DFT results

1. SrCuP (space group P63/mmc): r2SCAN root mean square atomic displacement (Sr, ∥ c, 298 K) 0.087 Å, 298 K rms displacement ⟨u_⊥c²⟩^(1/2) of strontium atoms 0.086 Å, root mean square atomic displacement (Cu, ∥ c, 298 K) 0.093 Å, 298 K rms displacement ⟨u_⊥c²⟩^(1/2) of copper atoms 0.088 Å, root mean square atomic displacement (P, ∥ c, 298 K) 0.097 Å, 298 K rms displacement ⟨u_⊥c²⟩^(1/2) of phosphorus atoms 0.074 Å
2. Ag₂CdO₄ (space group I4₁/a): r2SCAN dominant Raman mode frequency 467 1/cm, percent of the area under the Raman spectrum due to the strongest band 70, differential Raman cross section per unit volume of the strongest line 14000 ×10⁻⁹ per cm per sr, total Raman scattering efficiency S 19000 ×10⁻⁹ per cm per sr, Tr(ε∞)/3 8.78